We ran PBEsol on ordered Sc0.75Ga0.25N [Pm-3m, no. 221] and found that its ρ is 5.001 g cm⁻³, its average distance from each atom to its closest neighbor is 2.212 Å, its a-axis length is 4.423 Å, its average bond length from Sc to its 6 closest atoms is 2.212 Å and its average bond length from Ga to its 6 closest atoms is 2.212 Å.
We ran PBE on Zr2Hf4C5N [C2, no. 5] and found that its ρ is 10.65 g cm⁻³, its average distance from each atom to its closest neighbor is 2.318 Å, its a-axis length is 5.701 Å, its lattice constant b is 9.873 Å, its c is 5.701 Å and its interaxial angle β in the conventional cell is 109.5 degrees.
We ran PBEsol on GdCo2Ni3 [Cmmm] (remark: not the ground state) and found that its ρ is 9.481 g cm⁻³, its average distance from each atom to its closest neighbor is 2.447 Å, its a-axis length is 4.698 Å, its lattice constant b is 8.561 Å, its c is 3.930 Å and its average bond length from Co to its 6 closest atoms is 2.376 Å.
When SnPb2GeSe4 [P4/mmm, no. 123] is calculated with PBEsol, the ρ is 7.240 g cm⁻³, the average distance from each atom to its closest neighbor is 2.978 Å, the a-axis length is 5.957 Å, the c is 5.956 Å, the average bond length from Pb to its 6 closest atoms is 2.978 Å and the average bond length from Ge to its 6 closest atoms is 2.978 Å.